Computed values

Q: What does r²SCAN give for EuAl3AmO7 (Cmm2, No. 35)?
A: The electrons per atom (filled shells, Eu 5d) is 0.9, the band centre from the Fermi level (filled shells, Eu 5d) is -5.20 eV, the electrons per atom (filled shells, Eu 4f) is 6.7, the band centre from the Fermi level (filled shells, Eu 4f) is -0.50 eV, the electrons per atom (filled shells, Al 3p) is 0.7 and the band centre from the Fermi level (filled shells, Al 3p) is -6.15 eV.